- cubic Si (space group Fd-3m, #227), Ge_Si at the (111) extrinsic stacking fault, q = 0: PBEsol on rescaled r²SCAN geometries (VASP) (remark: not checked against measurements) E_seg at the site nearest the fault plane, negative for binding 0.008 eV, minimum segregation energy among sites near the fault, negative if attractive -0.013 eV